First-principles data

crystal  symmetry  system  theory  remark  result
RuNiAl$_{2}$  Fm-3m, no. 225  -  PBEsol  -  DOS near E$_{F}$ (about ±0.2 eV) 0.401 states/eV per atom; Fermi-surface average of v$_{F}$ 4.461 10⁵ m/s; Drude plasma energy ħω_p averaged over directions 4.895 eV; bulk resistivity × MFP, directional mean 12.86 10⁻¹⁶ Ω m²
Zr$_{2}$S  P6$_{3}$/mmc, no. 194  +0.75% strain applied along the [0001] axis  GFN1-xTB (tight binding)  -  DOS near E$_{F}$ (about ±0.2 eV) 4.050 states/eV per atom; strain-induced change in total energy 0.820 meV atom⁻¹; axial stress under uniaxial loading (tensile positive) 0.780 GPa
La$_{2}$Zn$_{4}$AlGa$_{3}$  C222, no. 21  -  optB88-vdW  doubtful  DOS near E$_{F}$ (about ±0.2 eV) 0.368 states/eV per atom
Nb$_{2}$RuN  P-6m2, no. 187  -  MS-PBEl  -  DOS near E$_{F}$ (about ±0.2 eV) 0.944 states/eV per atom; Fermi-surface average of v$_{F}$ 2.824 10⁵ m/s
LaZn$_{3}$  Pmmn, no. 59  fixed LaAl$_{3}$ cell  rev-vdW-DF2  -  DOS near E$_{F}$ (about ±0.2 eV) 0.851 states/eV per atom
ScPtNiCu  Pmmm, no. 47  -  HSE06  -  DOS near E$_{F}$ (about ±0.2 eV) 0.196 states/eV per atom; Fermi-surface average of v$_{F}$ 5.018 10⁵ m/s
TaMoAuPt  Pmmm, no. 47  fixed TaMoRhPt cell  PBEsol  -  DOS near E$_{F}$ (about ±0.2 eV) 0.973 states/eV per atom; Fermi-surface average of v$_{F}$ 3.452 10⁵ m/s
Si$_{5}$CGe$_{4}$  I-4m2, no. 119  -  LDA  -  DOS near E$_{F}$ (about ±0.2 eV) 0.052 states/eV per atom
Cu3Au-type Pt$_{3}$Sn  -  +0.5% isotropic strain within the (111) plane  vdW-DF-C09  -  DOS near E$_{F}$ (about ±0.2 eV) 0.314 states/eV per atom; Fermi-surface average of v$_{F}$ 3.013 10⁵ m/s; strain-induced change in total energy 0.881 meV atom⁻¹; mean biaxial stress (tension positive) 1.698 GPa
ScPt$_{2}$In  Cmcm, no. 63  -  LDA  -  DOS near E$_{F}$ (about ±0.2 eV) 0.479 states/eV per atom
BaMgAl$_{3}$  I-4m2, no. 119  -  HISS  -  DOS near E$_{F}$ (about ±0.2 eV) 0.274 states/eV per atom; polycrystalline shear modulus in the Voigt-Reuss-Hill approximation 39.75 GPa; aggregate Young's modulus Y (VRH) 93.91 GPa; elastic constant C$_{11}$ 86.52 GPa; elastic constant C$_{12}$ 28.50 GPa; elastic constant C$_{13}$ 29.31 GPa
Ba$_{2}$AgCuAl$_{6}$  R-3m, no. 166  -  rev-vdW-DF2  -  DOS near E$_{F}$ (about ±0.2 eV) 0.344 states/eV per atom
Ca$_{2}$CuO$_{3}$  Immm, no. 71  +2% biaxial strain parallel to (100), zero out-of-plane strain  r²SCAN  -  DOS near E$_{F}$ (about ±0.2 eV) 0.119 states/eV per atom; strain-induced change in total energy 11.65 meV atom⁻¹; mean biaxial stress (tension positive) 7.158 GPa
Hf$_{3}$NbCN$_{3}$  Amm2, no. 38  -  r²SCAN  -  DOS near E$_{F}$ (about ±0.2 eV) 0.304 states/eV per atom
Zn$_{2}$LaPtGa  I4mm, no. 107  -  rVV10  -  DOS near E$_{F}$ (about ±0.2 eV) 0.648 states/eV per atom
GaSb$_{3}$STe$_{5}$  R3m, no. 160  -  TASK  -  DOS near E$_{F}$ (about ±0.2 eV) 0.058 states/eV per atom
L1₁-ordered PtCu  -  +4.5% isotropic strain within the (11-20) plane  PBEsol  -  DOS near E$_{F}$ (about ±0.2 eV) 0.460 states/eV per atom; Fermi-surface average of v$_{F}$ 7.227 10⁵ m/s; strain-induced change in total energy 62.07 meV atom⁻¹; mean biaxial stress (tension positive) 15.43 GPa
SrAgLiSi$_{2}$  I-4m2, no. 119  -  HSE06  -  DOS near E$_{F}$ (about ±0.2 eV) 0.295 states/eV per atom; polycrystalline shear modulus in the Voigt-Reuss-Hill approximation 39.64 GPa; aggregate Young's modulus Y (VRH) 95.83 GPa; elastic constant C$_{11}$ 103.1 GPa; elastic constant C$_{12}$ 26.61 GPa; elastic constant C$_{13}$ 35.96 GPa
Mg3PtZn3Ge2  P-62m  -  PBEsol  -  DOS near E$_{F}$ (about ±0.2 eV) 0.285 states/eV per atom; polycrystalline shear modulus in the Voigt-Reuss-Hill approximation 27.33 GPa; aggregate Young's modulus Y (VRH) 73.68 GPa; elastic constant C$_{11}$ 116.6 GPa; elastic constant C$_{12}$ 51.77 GPa; elastic constant C$_{13}$ 67.49 GPa
Zr$_{6}$Sn$_{2}$O  Fm-3m, no. 225  fixed Ti$_{6}$Sn$_{2}$O cell  r²SCAN+rVV10  -  DOS near E$_{F}$ (about ±0.2 eV) 0.950 states/eV per atom
TaAu$_{3}$  P4/mmm, no. 123  -  LDA  -  DOS near E$_{F}$ (about ±0.2 eV) 0.511 states/eV per atom; Fermi-surface average of v$_{F}$ 6.911 10⁵ m/s
HfPtCu$_{2}$  P4/mmm, no. 123  -  LDA  -  DOS near E$_{F}$ (about ±0.2 eV) 0.907 states/eV per atom; Fermi-surface average of v$_{F}$ 3.207 10⁵ m/s
L12 Au$_{3}$Cu  -  -1.5% strain applied along the [111] axis  HSE06  -  DOS near E$_{F}$ (about ±0.2 eV) 0.266 states/eV per atom; Fermi-surface average of v$_{F}$ 10.09 10⁵ m/s; strain-induced change in total energy 0.747 meV atom⁻¹; axial stress under uniaxial loading (tensile positive) -1.292 GPa
Hf$_{4}$SiC$_{2}$P  P-6m2, no. 187  -  r²SCAN  -  DOS near E$_{F}$ (about ±0.2 eV) 0.296 states/eV per atom
ScWO$_{4}$  Cmmm, no. 65  -  LDA  -  DOS near E$_{F}$ (about ±0.2 eV) 0.387 states/eV per atom
PtPbSeTe  Pmn21  -  rVV10  -  DOS near E$_{F}$ (about ±0.2 eV) 0.471 states/eV per atom
Pb$_{3}$Ge$_{5}$  Amm2, no. 38  +0.75% isotropic strain within the (010) plane  HSEsol+SOC  -  DOS near E$_{F}$ (about ±0.2 eV) 0.084 states/eV per atom; strain-induced change in total energy 0.986 meV atom⁻¹; mean biaxial stress (tension positive) 0.738 GPa
HfZr2Se3Te3  P3m1  at 3 GPa  MS-PBEl  -  DOS near E$_{F}$ (about ±0.2 eV) 0.249 states/eV per atom
Nb$_{3}$Ti$_{4}$Mo  P4/mmm, no. 123  -  MGGAC  -  DOS near E$_{F}$ (about ±0.2 eV) 1.712 states/eV per atom
MgYCu$_{2}$  P6$_{3}$/mmc, no. 194  -  r²SCAN  -  DOS near E$_{F}$ (about ±0.2 eV) 0.718 states/eV per atom; polycrystalline shear modulus in the Voigt-Reuss-Hill approximation 31.19 GPa; aggregate Young's modulus Y (VRH) 82.39 GPa; elastic constant C$_{11}$ 115.0 GPa; elastic constant C$_{12}$ 56.15 GPa; elastic constant C$_{13}$ 58.01 GPa
Ti$_{2}$Ag$_{4}$Ni$_{2}$B  I4/mmm, no. 139  fixed Ti$_{2}$Rh$_{4}$Ni$_{2}$B cell  r²SCAN+rVV10  -  DOS near E$_{F}$ (about ±0.2 eV) 0.800 states/eV per atom; electron spin polarization in an energy window around E$_{F}$ 45.72 %; maximum local spin moment 1.242 Bohr magnetons
MgLu$_{2}$IrO$_{6}$  R-3, no. 148  fixed MgLu$_{2}$CoO$_{6}$ cell  r²SCAN  -  DOS near E$_{F}$ (about ±0.2 eV) 0.394 states/eV per atom; electron spin polarization in an energy window around E$_{F}$ -85.39 %; maximum local spin moment 0.492 Bohr magnetons